First-principles data

Ru(0001) with adsorbed CNH2
functional: rev-vdW-DF2
shortest bond from adsorbate C to surface Ru: 1.99 Å
shortest bond from adsorbate N to surface Ru: 2.27 Å
C-N bond length within the adsorbate: 1.40 Å
N-H bond length within the adsorbate: 1.02 Å